First-principles data

At the r2SCAN level, VNb$_{2}$Ti$_{2}$B$_{6}$ (Cmmm, no. 65) shows a quadrupole coupling size (Nb) of 27.7 MHz, a highest NQR line (Nb) of 4.60 MHz, a field gradient Vzz (V) of -4.76 ×10²¹ V/m², a field gradient's asymmetry (V) of 0.76, a quadrupole coupling size (V) of 5.98 MHz and a highest NQR line (V) of 1.20 MHz.
According to r2SCAN+rVV10, Gd$_{2}$BaCl$_{8}$ (C2/m, no. 12) has a quadrupole coupling size (Gd) of 228 MHz and a highest NQR line (Gd) of 114 MHz.
At the r2SCAN level, RuLuSr$_{2}$O$_{6}$ (P2$_{1}$/c, no. 14) shows a quadrupole coupling size (Lu) of 143 MHz, a highest NQR line (Lu) of 29.1 MHz, a field gradient Vzz (Ru) of -0.38 ×10²¹ V/m², a field gradient's asymmetry (Ru) of 1, a quadrupole coupling size (Ru) of 4.21 MHz and a highest NQR line (Ru) of 1.11 MHz.
At the r2SCAN level, Bi2ZnPtO6 (P21/c) shows a quadrupole coupling size (Zn) of 7.83 MHz and a highest NQR line (Zn) of 2.08 MHz.
At the r2SCAN level, SrPtCuGe2 (I-4m2) shows a quadrupole coupling size (Cu) of 4.44 MHz, a highest NQR line (Cu) of 2.22 MHz, a field gradient Vzz (Ge) of 7.07 ×10²¹ V/m², a field gradient's asymmetry (Ge) of 0.13, a quadrupole coupling size (Ge) of 33.5 MHz and a highest NQR line (Ge) of 5.58 MHz.
According to r2SCAN, Al$_{2}$InSc$_{8}$ (Immm, no. 71) has a quadrupole coupling size (Al) of 5.73 MHz and a highest NQR line (Al) of 1.54 MHz.
At the r2SCAN level, Co$_{2}$MnCr (I4/mmm, no. 139) shows a quadrupole coupling size (Mn) of 15.7 MHz, a highest NQR line (Mn) of 4.71 MHz, a field gradient Vzz (Co) of -1.18 ×10²¹ V/m², a field gradient's asymmetry (Co) of 0.47, a quadrupole coupling size (Co) of 12.0 MHz and a highest NQR line (Co) of 2.51 MHz.
According to r2SCAN, AuPt$_{2}$Mg$_{3}$La$_{3}$ (P$\bar{6}$2m, no. 189) has a quadrupole coupling size (Mg) of 2.74 MHz and a highest NQR line (Mg) of 0.770 MHz.
At the r2SCAN level, Zr$_{3}$HfMg$_{2}$N$_{6}$ (C2/m, no. 12) shows a quadrupole coupling size (Hf) of 164 MHz and a highest NQR line (Hf) of 34.3 MHz.
At the r2SCAN+rVV10 level, SnNaK$_{2}$As$_{2}$ (Ibam, no. 72) shows a quadrupole coupling size (Na) of 1.16 MHz, a highest NQR line (Na) of 0.580 MHz, a field gradient Vzz (Sn) of 1.44 ×10²¹ V/m², a field gradient's asymmetry (Sn) of 0.47, a field gradient Vzz (As) of -17.1 ×10²¹ V/m² and a field gradient's asymmetry (As) of 0.86.
According to r2SCAN, CuFeMn$_{2}$N (P4/mmm, no. 123) has a quadrupole coupling size (N) of 0.329 MHz and a highest NQR line (N) of 0.247 MHz.
At the r2SCAN level, IrCoGe (Pnma, no. 62) shows a quadrupole coupling size (Ge) of 36.8 MHz and a highest NQR line (Ge) of 6.14 MHz.
At the r2SCAN+rVV10 level, Ca$_{3}$Sr$_{2}$Sb$_{3}$ (P6$_{3}$/mcm, no. 193) shows a quadrupole coupling size (Ca) of 3.06 MHz, a highest NQR line (Ca) of 0.628 MHz, a field gradient Vzz (Sb) of 5.42 ×10²¹ V/m², a field gradient's asymmetry (Sb) of 0.67, a quadrupole coupling size (Sb) of 71.1 MHz and a highest NQR line (Sb) of 19.9 MHz.
According to r2SCAN, PdCu2 (I4/mmm) has a quadrupole coupling size (Cu) of 2.58 MHz and a highest NQR line (Cu) of 1.29 MHz.
At the r2SCAN level, ZnAuIrMg (Pmmm, no. 47) shows a quadrupole coupling size (Zn) of 13.6 MHz and a highest NQR line (Zn) of 3.99 MHz.
According to r2SCAN, Al$_{2}$Ga$_{2}$Au$_{5}$ (P$\bar{1}$, no. 2) has a quadrupole coupling size (Al) of 7.92 MHz and a highest NQR line (Al) of 2.30 MHz.
According to r2SCAN+rVV10, La$_{4}$NaSe$_{5}$ (I4/m, no. 87) has a quadrupole coupling size (La) of 1.59 MHz and a highest NQR line (La) of 0.313 MHz.
At the r2SCAN level, CuPtTa (Imm2, no. 44) shows a quadrupole coupling size (Cu) of 6.00 MHz and a highest NQR line (Cu) of 3.19 MHz.
At the r2SCAN level, SnAsO$_{5}$H (P$\bar{1}$, no. 2) shows a quadrupole coupling size (As) of 28.0 MHz and a highest NQR line (As) of 14.1 MHz.
At the r2SCAN level, LaCuGa2 (Cmcm) shows a quadrupole coupling size (Cu) of 5.99 MHz, a highest NQR line (Cu) of 3.13 MHz, a field gradient Vzz (Ga) of -1.99 ×10²¹ V/m², a field gradient's asymmetry (Ga) of 0.48, a quadrupole coupling size (Ga) of 8.24 MHz and a highest NQR line (Ga) of 4.27 MHz.
At the r2SCAN level, Cu$_{2}$Ca$_{2}$SbP (P$\bar{6}$m2, no. 187) shows a quadrupole coupling size (Sb) of 58.3 MHz, a highest NQR line (Sb) of 17.5 MHz, a field gradient Vzz (P) of -3.85 ×10²¹ V/m² and a field gradient's asymmetry (P) of 0.00.
According to r2SCAN, NbZrO$_{4}$ (I4$_{1}$md, no. 109) has a quadrupole coupling size (Nb) of 17.4 MHz and a highest NQR line (Nb) of 2.87 MHz.
According to r2SCAN, LiSbSeS (Cc, no. 9) has a quadrupole coupling size (Sb) of 310 MHz, a highest NQR line (Sb) of 92.7 MHz, a field gradient Vzz (Se) of -28.5 ×10²¹ V/m², a field gradient's asymmetry (Se) of 0.09, a field gradient Vzz (S) of 13.9 ×10²¹ V/m² and a field gradient's asymmetry (S) of 0.02.
According to r2SCAN, In$_{3}$Pd$_{2}$Ca$_{3}$Ge (P$\bar{6}$2m, no. 189) has a quadrupole coupling size (Pd) of 191 MHz, a highest NQR line (Pd) of 57.2 MHz, a field gradient Vzz (In) of -11.0 ×10²¹ V/m², a field gradient's asymmetry (In) of 0.63, a quadrupole coupling size (In) of 206 MHz and a highest NQR line (In) of 33.2 MHz.